First-principles data

clean TiN(100), MoOF4 adsorbed on a full inhibitor layer of bis(dimethylamino)dimethylsilane (bound by SiMe2(NMe2)2 → SiC4H12N* + C2H6N*; 1.1 per nm²), 1.78 nm² surface unit cell by r2SCAN+rVV10 (remark: its electronic state is in doubt) -> shortest O–Ti distance between the molecule and the surface (O in the molecule, Ti in the surface) 2.02 Å, shortest F–Ti distance between the molecule and the surface (F in the molecule, Ti in the surface) 2.02 Å, shortest Mo–N distance between the molecule and the surface (Mo in the molecule, N in the surface) 2.10 Å, precursor Mo height relative to the top of the undisturbed layer (highest heavy atom) -1.0 Å, net Bader charge on the adsorbed molecule -1.70 e
bare C54-TiSi2(001), MoOCl4 adsorbed, 1.57 nm² cell by r2SCAN+rVV10 (remark: a lower, reacted state exists; the slab has a lower form) -> shortest O–Ti distance between the molecule and the surface (O in the molecule, Ti in the surface) 1.77 Å, shortest Mo–Si distance between the molecule and the surface (Mo in the molecule, Si in the surface) 2.50 Å, shortest Cl–Ti distance between the molecule and the surface (Cl in the molecule, Ti in the surface) 2.35 Å, largest Mo-O bond stretch on adsorption 19 %, net Bader charge on the adsorbed molecule -2.09 e